DFT results

1. the reaction AlH2I* → AlH2* + I* on Cu(111): r2SCAN+rVV10//rev-vdW-DF2 (remark: this method puts whole depositions too far uphill) ΔE_rxn (species adsorbed separately) 0.00 eV
2. Ru(0001) (clean surface), reaction [C4H7O]* + Hf(MeCp)2Me(OMe) → Me* + [C4H7O]Hf(MeCp)2(OMe)* (Hf(MeCp)2Me(OMe) = methoxo(methyl)bis(methylcyclopentadienyl)hafnium) at a full inhibitor layer of butanal (bound by butanal → C4H7O* + ½ H2; 3.8 per nm²), 1.57 nm² cell: optB88-vdW//r2SCAN+rVV10 (remark: not checked against measurements; a product has no bond to the surface, and might desorb) E(adsorbed products) − E(separated reactants) -1.28 eV
3. surface reaction HCHO_ads → HCO_ads + H_ads on NiSi(111), Ni/Si termination: rev-vdW-DF2 (remark: not checked against measurements) ΔE_rxn (species adsorbed separately) -0.08 eV
4. the reaction CH3NHC* → CH2NHC* + H* on Ni-terminated δ-Ni2Si(100) (axes b < a < c): rev-vdW-DF2 (remark: not checked against measurements) ΔE_rxn (species adsorbed separately) 0.58 eV
5. SiH3Cl_ad → SiH3_ad + Cl_ad on IrSi (011) (Si-terminated, axes b < a < c): RPBE//rev-vdW-DF2 (remark: not checked against measurements) ΔE_rxn (species adsorbed separately) -1.52 eV
6. *MoO2I2 → *MoOI2 + *O over Mo(110): RPBE//rev-vdW-DF2 (remark: this method puts whole depositions too far uphill) ΔE_rxn (species adsorbed separately) -0.33 eV
7. amorphous SiO2 with 4.1 OH per 100 Å² of surface, reaction [C4H12NSi]* + Mo(PhEt)2 → [C4H12NSi]Mo(PhEt)* + PhEt (Mo(PhEt)2 = bis(ethylbenzene)molybdenum) at a full inhibitor layer of bis(dimethylamino)dimethylsilane (bound by SiMe2(NMe2)2 + H* → SiC4H12N* + C2H7N; 2.1 per nm²), 1.45 nm² cell: r2SCAN+rVV10 (remark: not checked against measurements; one patch of a glass that a learned potential made; the slab has a lower form) reaction energy to the fully separated products, referenced to the separated reactants 1.72 eV
8. bare β-Si3N4(0001), reaction Hf(NMe2)3* → Hf(NMe2)2* + NMe2* (further dissociation; following Hf(NMe2)4 → Hf(NMe2)3* + NMe2*; the grafted Hf is bonded to one N of the surface), 1.50 nm² cell: ωB97M-V//r2SCAN+rVV10 (remark: not checked against measurements; other bonds change too; the initial surface has a lower form) reaction energy ΔE 0.90 eV
9. Si(100)-(2×1), with one H on each dimer atom, reaction Si-H* + Ge2H6 → Si-GeH3* + GeH4, 1.18 nm² cell: r2SCAN+rVV10 (remark: not checked against measurements) reaction energy (from the separated reactants to the separated products, with the product in its lowest form found) -0.15 eV
10. amorphous HfO2 with 6.7 OH per 100 Å² of surface, reaction PhSH → SPh* + H* (by S-H scission; PhSH = benzenethiol), 1.19 nm² cell: optB88-vdW//r2SCAN+rVV10 (remark: not checked against measurements; one patch of a glass that a learned potential made) E(adsorbed products) − E(separated reactants) -1.01 eV
11. N2H4* → NH2NH* + H* on Ir(111) precovered with 7.8 NH/nm², 1.03 nm² cell: rev-vdW-DF2 (remark: not checked against measurements; the layer rearranges into a higher form than its reference, and a lower one may exist) ΔE_rxn (species adsorbed separately) -0.01 eV
12. loss of one O atom from adsorbed MoOCl2 to the surface, forming MoCl2* and O*, on Si-terminated Mo3Si(110): optB88-vdW//rev-vdW-DF2 (remark: this method puts whole depositions too far uphill) ΔE_rxn (species adsorbed separately) 0.08 eV
13. W(110) whose terrace holds 5.3 Cl atoms per nm², etch step *WOCl + *Cl → WOCl2(g) (the W is an adatom, and takes Cl from the terrace), 1.13 nm² cell: rev-vdW-DF2//r2SCAN+rVV10 (remark: not checked against measurements) ΔE_rxn (to adsorbed products) 0.71 eV, E(adsorbed product, lowest form found) − E(reactant state) 0.26 eV
14. loss of one H atom from adsorbed TaHI4 to the surface, forming TaI4* and H*, on Al-terminated Al3Ta(110): r2SCAN+rVV10//rev-vdW-DF2 (remark: this method puts whole depositions too far uphill) ΔE_rxn (species adsorbed separately) 0.21 eV
15. *COOH → *COH + *O over Ni(111): rev-vdW-DF2 (remark: not checked against measurements) ΔE_rxn (species adsorbed separately) -0.28 eV
16. elementary step CCHCHCHCCHCHC* → CCHCHCHC* + CHCHC* on Rh(111) at an I precoverage of 3.0 nm⁻², 1.01 nm² cell: RPBE//rev-vdW-DF2 (remark: not checked against measurements) ΔE_rxn (species adsorbed separately) -0.72 eV
17. the reaction AlFI3* → AlI3* + F* on Al/Ir-terminated IrAl(110): r2SCAN+rVV10//rev-vdW-DF2 (remark: this method puts whole depositions too far uphill; a bond is so stretched that an adsorbate may be little more than its pieces) ΔE_rxn (species adsorbed separately) 1.17 eV
18. amorphous Al2O3 network, reaction Al-O + HCl → Al-Cl + H-O of one molecule with one Al-O bond, at one 1.79 Å bond picked as typical, with the attacked Al bonded to 4 O, and the leaving O to 3 Al at angles of 125° and 134° to the bond: rev-vdW-DF2 on r2SCAN+rVV10 geometries (remark: the same calculation in r2SCAN+rVV10 missed its lab check on reaction energies; a learned potential made the glass; other bonds change too; the search is unsure in glasses with a metal; the molecule falls apart with no barrier) reaction energy ΔE referenced to the isolated molecule and the bare glass, negative if favorable 2.37 eV